When a freestanding Hf0.5Zr0.5O2 membrane with (112) faces and 8 cation layers, derived from the tetragonal P42/nmc polymorph (indexed using lattice parameters 3.6, 3.6 and 5.2 Å, alternating planes of hafnium and zirconium, uptake of 3 HCl per 37 Å² cell on each face) is calculated with r2SCAN+rVV10 (remark: the same calculation in HSE06 missed its lab check; it may have no barrier to the lower form; sensitive to the arrangement of H; only metastable; the k-mesh can miss a band edge), the ionisation energy (from the bulk band edge, face with the higher vacuum level) is 9.03 eV and the ionisation energy (from the bulk band edge, face with the lower vacuum level) is 8.88 eV.